DFT results

PBEsol run on Ru4Rh5 (I4/mmm) finished: min. optical phonon freq. at Γ (imag. as negative) = 157.5 cm-1
SevenNet-l3i5 (machine-learned potential) run on CaScAu4 (P4/mmm) finished: min. optical phonon freq. at Γ (imag. as negative) = 51.08 cm-1
PBEsol run on GaTaO4 (gallium tantalate) (I4_1md) finished: min. optical phonon freq. at Γ (imag. as negative) = 76.85 cm-1
PBEsol run on Ba2CuZn (R3m) finished: min. optical phonon freq. at Γ (imag. as negative) = 45.12 cm-1